- a-SiO$_2$ carrying 1.4 free OH nm⁻², ligand transfer O* + BBr3 → O-BBr2* + Br*, which hands Br to a top Si atom (originally bonded to 4 O), lateral cell area of 1.45 nm²: ωB97M-V//r2SCAN+rVV10 with a CCSD(T) cluster correction (remark: not checked against measurements; one patch of a glass that a learned potential made; the site is in a strained three-membered ring; the surface is metastable, as it has a lower form) barrier height measured from the adsorbed state 0.39 eV, TS energy relative to separated reactants -0.18 eV, backward reaction barrier 1.76 eV, max_(i<j) (E$_j$ − E$_i$) along the reaction path 0.39 eV